Calculations on ordered Hf$_{0.25}$Zr$_{0.75}$S$_2$ (Pmmm) with PBE yield a crystallographic density D$_x$ of 4.817 g cm⁻³, a mean nearest-neighbour distance of 2.699 Å, a unit-cell parameter a of 4.429 Å, a lattice constant b of 6.245 Å, a c-axis length of 8.833 Å and a mean distance between the sulfur site and the 4 closest atoms of 2.707 Å. With PBE, we obtain for TaVS$_5$ (I4mm) a crystallographic density D$_x$ of 2.919 g cm⁻³, a mean nearest-neighbour distance of 2.236 Å, a unit-cell parameter a of 6.320 Å, a c-axis length of 11.17 Å and a mean distance between the vanadium site and the 5 closest atoms of 2.240 Å. Calculations on strontiofluorite (strontium fluoride) with PBE yield a crystallographic density D$_x$ of 4.137 g cm⁻³, a mean nearest-neighbour distance of 2.539 Å, a unit-cell parameter a of 5.864 Å and a mean distance between the strontium site and the 8 closest atoms of 2.539 Å. Experiment gives it a density of 4.2 g/cm³ and a = 5.78 Å. With r2SCAN, we obtain for Sn (Pm-3m) a crystallographic density D$_x$ of 6.892 g cm⁻³, a mean nearest-neighbour distance of 3.058 Å, a unit-cell parameter a of 3.058 Å and a mean distance between the tin site and the 6 closest atoms of 3.058 Å. As measured, Sn (body-centred tetragonal, I41/amd) has a density of 7.28 g/cm³.